Computed values

ordered W₀.₅Mo₀.₅Se₀.₅S₁.₅ (P6̄m2, no. 187)
functional: r²SCAN+rVV10 shifted to the HSE06 gap
n_⊥c (λ = 589 nm): 4.92
n (E ∥ c, λ = 589 nm): 3.17

C₁₀H₁₀BiBr₅N₂ (P1̄, no. 2)
functional: r²SCAN+rVV10 shifted to the HSE06 gap
RI at 589 nm (34° from the c axis): 1.91
refractive index for 589 nm light polarised at an angle of 46° to the a-axis: 2.14
refractive index for 589 nm light polarised at an angle of 50° to the a-axis: 2.20

Y2NiMnO6 (C2/m)
functional: r²SCAN+U shifted to the HSE06 gap
refractive index nearly perpendicular to (100) at a wavelength of 589 nm: 2.43
refractive index along the b axis at 589 nm: 2.44
RI at 589 nm (10° from the c axis): 2.48

K₃YPu₂O₉ (P3̄m1, no. 164)
functional: r²SCAN shifted to the HSE06 gap
n_⊥c (λ = 589 nm): 2.26
n (E ∥ c, λ = 589 nm): 2.29

Na₃Tl₃CoO₈ (R3̄m, no. 166)
functional: r²SCAN shifted to the HSE06 gap
n_⊥c (λ = 589 nm): 2.47
n (E ∥ c, λ = 589 nm): 2.10

Cs2CaCrBr6 (C2/m)
functional: r²SCAN+U+rVV10 shifted to the HSE06 gap
refractive index for 589 nm light polarised at an angle of 36° to the a-axis: 1.77
refractive index along the b axis at 589 nm: 1.78
RI at 589 nm (34° from the c axis): 1.79

Mg2HfSnO6 (R3)
functional: r²SCAN shifted to the HSE06 gap
n_⊥c (λ = 589 nm): 1.92
n (E ∥ c, λ = 589 nm): 1.89

Rh2S3 (R-3)
functional: r²SCAN shifted to the HSE06 gap
n_⊥c (λ = 589 nm): 4.21
n (E ∥ c, λ = 589 nm): 3.40

Rb₂KReO₄ (I4̄, no. 82)
functional: r²SCAN shifted to the HSE06 gap
n_⊥c (λ = 589 nm): 1.92
n (E ∥ c, λ = 589 nm): 1.82

SrPu₄O₁₂ (C2/m, no. 12)
functional: r²SCAN shifted to the HSE06 gap
n (E ∥ c, λ = 589 nm): 2.33
refractive index along the b axis at 589 nm: 2.83
index of refraction for 589 nm light polarized perpendicular to the bc-plane: 3.22

Li₂ThSnS₄ (P2/m, no. 10)
functional: r²SCAN shifted to the HSE06 gap
refractive index nearly perpendicular to (100) at a wavelength of 589 nm: 2.72
refractive index along the b axis at 589 nm: 2.97
RI at 589 nm (4° from the c axis): 3.10

AsN2H6 (P-1)
functional: r²SCAN+rVV10 shifted to the HSE06 gap
refractive index nearly perpendicular to (100) at a wavelength of 589 nm: 0.79
RI at 589 nm (13° from the c axis): 1.85
refractive index for 589 nm light polarised at an angle of 26° to the b-axis: 2.14